First-principles data

Ho-Tl compound Ho5Tl4 in No. 193, (30-32) surface plane by DFT (r2SCAN) -> work function 3.40 eV
Mn-Ni compound MnNi5 in No. 65, (131) surface plane by DFT (r2SCAN) -> work function 4.77 eV
Bi2GeO5 in No. 36 by DFT (r2SCAN) -> formation energy -1.52 eV/atom
rock-salt ScAs(100) surface in No. 225 by r2SCAN+rVV10 -> surface energy 0.91 J/m2
Li3Sb17S27 in P1 by r2SCAN+rVV10 -> theoretical band gap 1.11 eV
YAg3Cl6 in C2/m by DFT (r2SCAN) -> magnetic moment 0.00 μB/atom
ZrOTe in No. 129 by r2SCAN+rVV10 (remark: no self-trapped carrier was found) -> electron self-trapping energy 0.00 eV, self-trapping energy of an electron on a metal or metalloid 0.00 eV
1T-ZrTe2(0001) surface in No. 164 by r2SCAN+rVV10 -> work function 5.04 eV
Sn6SiO8 in No. 186 by DFT (r2SCAN) -> formation energy -1.68 eV/atom
Pd3Se2 in Cmcm by DFT (r2SCAN) -> shear modulus 30 GPa, Young's modulus 85 GPa
Zr7Co3 in P63mc, (10-10) surface, no spin by DFT (r2SCAN) -> surface energy 1.75 J/m2
ZrSnS3 (zirconium tin sulfide) in No. 62 by HSE06+D3 -> magnetic moment 0.00 μB/atom